Calculated properties

[rev-vdW-DF2] Mo(CO)6 adsorbed on Mo(110) precovered with 4.6 H per nm², 1.75 nm² cell: shortest bond from adsorbate Mo to surface Mo = 2.71 Å, shortest bond from adsorbate C to surface Mo = 2.03 Å, shortest bond from adsorbate O to surface Mo = 2.13 Å, longest Mo-C bond length within the adsorbate = 2.54 Å, longest C-O bond length within the adsorbate = 1.36 Å